Computed values

[DFT (r2SCAN)] orthorhombic Ba4Y2Cu5FeO14 in Cmmm, O interstitial (O_i): binding energy for single-O insertion = 2.05 eV, volume change on inserting one O atom = 2.0 Å^3, change in total cell magnetisation on addition of one oxygen atom = 0.00 Bohr magnetons, magnitude of the volume change on inserting one O atom = 2.0 Å^3
[r2SCAN+U] triclinic Ba4CaLaFe6O16 in P1, O interstitial (O_i): binding energy for single-O insertion = 0.20 eV, volume change on inserting one O atom = 4.4 Å^3, change in total cell magnetisation on addition of one oxygen atom = -0.01 Bohr magnetons, magnitude of the volume change on inserting one O atom = 4.4 Å^3
[r2SCAN+U] Ba3CaLaFe5O13 in P4/mmm, interstitial O: binding energy for single-O insertion = 0.57 eV, volume change on inserting one O atom = -1.0 Å^3, change in total cell magnetisation on addition of one oxygen atom = 0.85 Bohr magnetons, magnitude of the volume change on inserting one O atom = 1.0 Å^3
[DFT (r2SCAN)] orthorhombic Ba2ZnO3 in Imm2, O interstitial (O_i) (remark: may include the filling of a band): binding energy for single-O insertion = 0.99 eV
[MS2] tetragonal Nb5Ge3, interstitial O atom (O_i) (remark: in a cell of 16 atoms): binding energy for single-O insertion = 1.80 eV, volume change on inserting one O atom = 10.1 Å^3
[DFT (r2SCAN)] cubic Hf4ReOs3 in Im-3m, interstitial O atom (O_i): binding energy for single-O insertion = 1.91 eV, volume change on inserting one O atom = 8.6 Å^3, change in total cell magnetisation on addition of one oxygen atom = 0.00 Bohr magnetons
[DFT (r2SCAN)] orthorhombic Ca3Ga in Pnma, interstitial O atom (O_i) (remark: in a cell of 16 atoms): binding energy for single-O insertion = 5.98 eV, volume change on inserting one O atom = -14.5 Å^3
[DFT (r2SCAN)] orthorhombic Cs5SbO5 in Pna21, O interstitial (O_i): binding energy for single-O insertion = 1.19 eV, volume change on inserting one O atom = 32.4 Å^3, change in total cell magnetisation on addition of one oxygen atom = 0.00 Bohr magnetons
[DFT (r2SCAN)] tetragonal Li2CaSiO4 in I-42m, O interstitial (O_i): binding energy for single-O insertion = -1.58 eV, volume change on inserting one O atom = 11.1 Å^3, change in total cell magnetisation on addition of one oxygen atom = 0.00 Bohr magnetons
[r2SCAN+U] CaCo3As8O16 in P2/m, interstitial O: binding energy for single-O insertion = 1.13 eV, volume change on inserting one O atom = 2.0 Å^3, change in total cell magnetisation on addition of one oxygen atom = 0.00 Bohr magnetons, magnitude of the volume change on inserting one O atom = 2.0 Å^3
[DFT (r2SCAN)] tetragonal Rb2CdO2 in I4/mmm, O interstitial (O_i): binding energy for single-O insertion = -0.54 eV, volume change on inserting one O atom = 15.6 Å^3, change in total cell magnetisation on addition of one oxygen atom = 0.00 Bohr magnetons
[DFT (r2SCAN)] orthorhombic Cs2SnO3 in Cmcm, O interstitial (O_i): binding energy for single-O insertion = -0.34 eV, volume change on inserting one O atom = 11.7 Å^3, change in total cell magnetisation on addition of one oxygen atom = 0.00 Bohr magnetons